* CaHI in No. 129: r2SCAN+rVV10 shear modulus 17 GPa, Young's modulus 42 GPa
* Ni3Te2 in No. 11: r2SCAN+rVV10 shear modulus 36 GPa, Young's modulus 94 GPa
* Nb2TiC2 in No. 166: DFT-r2SCAN shear modulus 141 GPa, Young's modulus 352 GPa
* tetragonal InTlTe2: DFT-r2SCAN shear modulus 13 GPa, Young's modulus 33 GPa
* W2InCuO8 in No. 15: DFT-r2SCAN shear modulus 53 GPa, Young's modulus 140 GPa
* FeMo4B3 in No. 140: DFT-r2SCAN shear modulus 162 GPa, Young's modulus 411 GPa
* GaTa2 in No. 136: DFT-r2SCAN shear modulus 105 GPa, Young's modulus 267 GPa
* NiAs-type NiTe in P63/mmc: r2SCAN+rVV10 shear modulus 36 GPa, Young's modulus 98 GPa
* Au3Y2La in No. 65: DFT-r2SCAN shear modulus 26 GPa, Young's modulus 71 GPa
* Al3Ti4Zr6Sb3 in No. 189: DFT-r2SCAN shear modulus 67 GPa, Young's modulus 169 GPa
* Nb4O5 in Cmmm: DFT-r2SCAN shear modulus 116 GPa, Young's modulus 297 GPa
* glaserite-type K3NaSe2O8 in No. 164: r2SCAN+rVV10 shear modulus 23 GPa, Young's modulus 58 GPa
* Sc3GeN2 in P63/mmc: DFT-r2SCAN shear modulus 109 GPa, Young's modulus 263 GPa
* cubic InAs in No. 216: DFT-r2SCAN shear modulus 29 GPa, Young's modulus 74 GPa [expt.: shear modulus = 28 GPa, Young's modulus = 74 GPa]
* AsSe2 in No. 5: r2SCAN+D4 shear modulus 9 GPa, Young's modulus 22 GPa
* FeMo3Ta4 in No. 47: DFT-r2SCAN shear modulus 96 GPa, Young's modulus 253 GPa
* Hg2CuTe3 in No. 44: r2SCAN+rVV10 shear modulus 12 GPa, Young's modulus 34 GPa
* Hf3C2S in P63/mmc: DFT-r2SCAN shear modulus 145 GPa, Young's modulus 349 GPa
* AlIn2P3 in No. 44: r2SCAN+rVV10 shear modulus 39 GPa, Young's modulus 100 GPa
* TaCaB4 in No. 191: DFT-r2SCAN shear modulus 197 GPa, Young's modulus 445 GPa
* Rh2WMg in No. 123: DFT-r2SCAN shear modulus 101 GPa, Young's modulus 255 GPa
* GaCuMg in No. 38: DFT-r2SCAN shear modulus 42 GPa, Young's modulus 107 GPa
* ZrB in No. 166: DFT-r2SCAN shear modulus 92 GPa, Young's modulus 231 GPa
* Mo7Ti in No. 123: DFT-r2SCAN shear modulus 109 GPa, Young's modulus 285 GPa
* BiAlCdTe in No. 160: DFT-r2SCAN shear modulus 20 GPa, Young's modulus 51 GPa
* Ga6Cu3Ca2 in No. 189: DFT-r2SCAN shear modulus 36 GPa, Young's modulus 93 GPa
* Al2ZnMo in No. 139: DFT-r2SCAN shear modulus 114 GPa, Young's modulus 274 GPa
* AlZn2Zr2 in No. 65: DFT-r2SCAN shear modulus 70 GPa, Young's modulus 175 GPa
* Pt2ThLi2 in No. 139: DFT-r2SCAN shear modulus 26 GPa, Young's modulus 71 GPa
* Cu6YGe2 in No. 123: DFT-r2SCAN shear modulus 49 GPa, Young's modulus 131 GPa
* cubic TaRbO3: DFT-r2SCAN shear modulus 138 GPa, Young's modulus 339 GPa
* MnAl3 in P63/mmc: DFT-r2SCAN shear modulus 66 GPa, Young's modulus 160 GPa